Computed values

formula & system & functional & remark & result \\
\hline
the eighth transition state in the aqueous cleavage of the Si-N bond of Si(NH2)2F-N(SiH3)2 (a cluster model of silicon nitride) by water (helped by NH3) & 3 further explicit waters, etchant at 1 mol/L, associative path; at this point: Si-N breaks & B3LYP-D4/C-PCM & - & d(Si–N) for the bond to the leaving group 2.504 Å; imaginary-mode frequency ν$_i$ (magnitude) 92 1/cm \\
the first transition state in the aqueous cleavage of the Si-N bond of Si(NH2)F2-NHSiH3 (a cluster model of silicon nitride) by F⁻ with NH4⁺ & 3 further explicit waters, etchant at 1 mol/L, its parts already together, associative path; at this point: Si-F forms & B3LYP-D4/C-PCM & the vibrations don't confirm a saddle & d(Si–N) for the bond to the leaving group 1.690 Å; imaginary-mode frequency ν$_i$ (magnitude) 15 1/cm; length of the partially formed Si-F bond 2.754 Å; ∠(incoming group···central atom–leaving group) 77 ° \\
transition state 3 of OH⁻/N(CH$_3$)$_4$⁺ attack on the Si-N bond of the SiCN model cluster Si(CH$_2$SiH$_3$)(OH)$_2$-NHSiH$_3$ in water & 3 further explicit waters, etchant at 1 mol/L, its parts already together, associative path; at this point: Si-N breaks & B3LYP-D4/C-PCM & - & d(Si–N) for the bond to the leaving group 2.459 Å; imaginary-mode frequency ν$_i$ (magnitude) 134 1/cm \\
third transition state in the aqueous cleavage of the Si-N bond of Si(CH3)2(NH2)-NHSiH3 (a cluster model of SiCN) by HF with H3PO4 & 3 further explicit waters, etchant at 1 mol/L, its parts already together, associative path; at this point: Si-N breaks & B3LYP-D4/C-PCM & the vibrations don't confirm a saddle & d(Si–N) for the bond to the leaving group 2.634 Å \\
first transition state in the aqueous cleavage of the Si-N bond of Si(CH3)(NH2)2-NHSiH3 (a cluster model of SiCN) by F⁻ with NH4⁺ & 3 further explicit waters, etchant at 1 mol/L, its parts already together, associative path; at this point: Si-F forms & B3LYP-D4/C-PCM & - & d(Si–N) for the bond to the leaving group 1.716 Å; imaginary-mode frequency ν$_i$ (magnitude) 114 1/cm; length of the partially formed Si-F bond 2.269 Å; ∠(incoming group···central atom–leaving group) 77 ° \\
second intermediate that forms as the OH⁻ ion splits the Si–N bond of an aqueous SiF$_3$-NHSiH$_3$ cluster used to model Si3N4 & 4 further explicit waters, etchant at 1 mol/L, associative path; at this point: adduct & B3LYP-D4/C-PCM & - & d(Si–N) for the bond to the leaving group 1.968 Å; new Si–O bond length 1.617 Å; bond angle between the newly attached and departing groups 94 ° \\
Int-1 on the aqueous F⁻ pathway breaking the Si-N bond of the cluster Si(OH)$_3$-N(CH$_3$)SiH$_3$ (model of SiCN) & 3 further explicit waters, etchant at 1 mol/L, associative path; at this point: adduct & B3LYP-D4/C-PCM & - & d(Si–N) for the bond to the leaving group 1.763 Å; new Si–F bond length 1.743 Å; bond angle between the newly attached and departing groups 93 ° \\
the second transition state in the aqueous cleavage of the Si-N bond of Si(NHSiH3)(OH)2-NHSiH3 (a cluster model of silicon nitride) by H3PO4 with H3O⁺ & 3 further explicit waters, etchant at 1 mol/L, its parts already together, associative path; at this point: Si-N breaks & B3LYP-D4/C-PCM & - & d(Si–N) for the bond to the leaving group 2.568 Å; imaginary-mode frequency ν$_i$ (magnitude) 91 1/cm \\
the second transition state in the aqueous cleavage of the Si-N bond of Si(NH2)3-NHBH2 (a cluster model of SiBN) by water (helped by H3PO4) & 3 further explicit waters, etchant at 1 mol/L, associative path; at this point: 2 H transfers & B3LYP-D4/C-PCM & - & d(Si–N) for the bond to the leaving group 1.761 Å; imaginary-mode frequency ν$_i$ (magnitude) 528 1/cm \\
the fourth intermediate in the aqueous cleavage of the Si-N bond of SiF3-NHSiF3 (a cluster model of silicon nitride) by water (helped by H3PO4) & 3 further explicit waters, etchant at 1 mol/L, associative path; at this point: adduct & B3LYP-D4/C-PCM & - & d(Si–N) for the bond to the leaving group 2.068 Å \\
second intermediate in the aqueous cleavage of the Si-N bond of Si(NHSiH3)(OH)2-NHSiH3 (a cluster model of silicon nitride) by HO2⁻ (keeping its O-O bond) & 3 further explicit waters, etchant at 1 mol/L, associative path; at this point: adduct & B3LYP-D4/C-PCM & - & d(Si–N) for the bond to the leaving group 2.089 Å \\
TS2 for F⁻-mediated Si–N bond cleavage of SiF$_3$–N(SiH$_3$)$_2$ in water, a cluster model of Si₃N₄ & 2 further explicit waters, etchant at 1 mol/L, associative path; at this point: Si-O forms & B3LYP-D4/C-PCM & - & d(Si–N) for the bond to the leaving group 1.755 Å; imaginary-mode frequency ν$_i$ (magnitude) 88 1/cm; length of the partially formed Si-O bond 2.628 Å; ∠(incoming group···central atom–leaving group) 180 ° \\
transition state 1 of the Si(NH$_2$)$_3$-NH$_2$ + HF$_2$⁻ reaction in water (Si-N cleavage, silicon nitride cluster model) & 2 further explicit waters, etchant at 1 mol/L, associative path; at this point: Si-F forms & B3LYP-D4/C-PCM & - & d(Si–N) for the bond to the leaving group 1.706 Å; imaginary-mode frequency ν$_i$ (magnitude) 152 1/cm; length of the partially formed Si-F bond 2.299 Å; ∠(incoming group···central atom–leaving group) 80 ° \\